DFT results

With HSE06 hybrid DFT, we obtain for CaMgTe₂(112̄0) (P3m1) (9.5 Å slab) an electron affinity of 2.68 eV.
With DFT (PBEsol), we obtain for GeHf₂O₆Zn (R3) a mean electronic relative permittivity of 5.687, a long-wavelength refractive index (mean over directions) of 2.385 and a birefringence (extraordinary less ordinary index) of -0.062.
With HSE06@PBE, we obtain for an ultrathin sheet of Se₃TeW₂ (C2/m) (1 layer thick) (remark: doubtful) an electron affinity of 3.34 eV.
Calculations on SiTa₂(101) (I4/mcm) (9.7 Å slab) with DFT (PBEsol) yield a mean distance to the nearest neighbour of 2.568 Å, a distance between the film's outermost nuclei of 8.178 Å and a shortest distance between two atoms of 2.515 Å.
With DFT (PBEsol), we obtain for GeMgN₂(112̄0) (P3m1) (8.0 Å slab) a surface energy of 1.21 J/m2.
Calculations on a sheet of Hf4S4TeSe3 with DFT (PBEsol) yield an electron affinity of 5.00 eV.
With WC, we obtain for BaGe₅(110) (Imma) (4.2 Å slab) a density of states within about 0.2 eV of the Fermi level of 0.279 states/eV per atom.
Calculations on AlBi₂In(112̄0) (R3̄m) (4.3 Å slab) with PET-OMat-S (machine-learned potential) yield a surface energy of 0.26 J/m2.
With DFT-LDA, we obtain for GaInSb₂(112̄0) (P3m1) (4.4 Å slab) a mean distance to the nearest neighbour of 2.614 Å, a distance between the film's outermost nuclei of 2.983 Å and a shortest distance between two atoms of 2.572 Å.
Calculations on AgAl₃(010) (R3̄m) (5.8 Å slab) with DFT (PBEsol) yield a surface energy of 1.06 J/m2.
Calculations on Co₂NiSi₆(101̄0) (P3̄m1) (6.5 Å slab) with DFT (PBE) yield a density of states within about 0.2 eV of the Fermi level of 0.492 states/eV per atom.
Calculations on a neutral In-on-Sc antisite defect in In₃N₄Sc (P4/mmm) (referenced to the elemental phases, 32 atoms per supercell, biaxial ε∥ = -3% in (001)) with r2SCAN meta-GGA (remark: doubtful: it includes the strain energy of another functional's geometry) yield a formation energy of 4.20 eV.
With PBE+D3(BJ), we obtain for an ultrathin sheet of GeS₄Sn (I4₁/a) (N = 2 layers) a cleavage energy of 0.32 J/m2.
Calculations on SiC2 (P-3m1) with Tersoff (force field) yield a volume of 9.4 Å³/atom.
With DFT (PBE), we obtain for monoclinic HfO₂(010) (5.2 Å slab) an ionization energy of 3.64 eV.
With DFT-LDA, we obtain for a Ca substitutional on Ag in AgBr₆CsInRb (F4̄3m) (1 in every 4 substituted) (remark: doubtful: it includes the strain energy of another functional's geometry) a substitution energy of -4.39 eV.